First-principles data

crystal, method, remark, result
rhombohedral KHoS₂(0001)/monoclinic Al₂O₃(100) heterojunction, r²SCAN+rVV10 with HSE06 band edges, 4f levels left out, valence offset (film less substrate) 5.42 eV; conduction offset (film less substrate) 1.96 eV
I4/mmm Sr2TiO4(001) on Pm-3m BaSnO3(100), r²SCAN+rVV10 with HSE06 band edges, -, valence offset (film less substrate) 0.493 eV; conduction offset (film less substrate) 1.44 eV
orthorhombic ScAlN₂(110) [wurtzite (10-10)]/orthorhombic Ca₃SiO(100) heterojunction, r²SCAN+rVV10 with HSE06 band edges, -, valence offset (film less substrate) -3.10 eV; conduction offset (film less substrate) 0.558 eV
Pa-3 RuS2(100) on P4/nmm Bi2OS2(001), r²SCAN+rVV10 with HSE06 band edges, -, valence offset (film less substrate) -0.109 eV; conduction offset (film less substrate) 0.701 eV
orthorhombic CaB₂O₄(001)/cubic CsCl(110) heterojunction, r²SCAN+rVV10 with HSE06 band edges, -, valence offset (film less substrate) -1.16 eV; conduction offset (film less substrate) -0.526 eV
cubic GeTe(111)/orthorhombic BaCu₂Se₂(101) heterojunction, r²SCAN+rVV10 with HSE06 band edges, -, valence offset (film less substrate) 0.683 eV; conduction offset (film less substrate) -0.725 eV
monoclinic PrNbO₄(221̄)/rhombohedral Sr₂NBr(0001) heterojunction, r²SCAN+rVV10 with HSE06 band edges, 4f levels left out, valence offset (film less substrate) -2.17 eV; conduction offset (film less substrate) 0.187 eV
orthorhombic SrCaSn(001)/tetragonal GeO₂(101) heterojunction, r²SCAN+rVV10 with HSE06 band edges, -, valence offset (film less substrate) 3.40 eV; conduction offset (film less substrate) 0.269 eV
cubic NaBr(100)/rhombohedral GaF₃(101̄4) heterojunction, r²SCAN+rVV10 with HSE06 band edges, -, valence offset (film less substrate) 4.47 eV; conduction offset (film less substrate) 2.05 eV
orthorhombic CaPtO₃(010)/trigonal HfSe₂(0001) heterojunction, r²SCAN+rVV10 with HSE06 band edges, -, valence offset (film less substrate) -0.134 eV; conduction offset (film less substrate) 1.98 eV
SiC(110) (F4̄3m)/tetragonal CuInS₂(110) heterojunction, r²SCAN+rVV10 with HSE06 band edges, -, valence offset (film less substrate) -1.41 eV; conduction offset (film less substrate) -0.370 eV
orthorhombic Ca₂Si(001)/trigonal BeF₂(101̄0) heterojunction, r²SCAN+rVV10 with HSE06 band edges, -, valence offset (film less substrate) 8.65 eV